{"compound": "Mn2Au3Sb3", "space_group": "C2/m, #12", "method": "r2SCAN+rVV10", "formation energy [eV/atom]": -0.12}
{"compound": "V2GaSn", "space_group": "P4/mmm, #123", "method": "r²SCAN", "formation energy [eV/atom]": -0.07}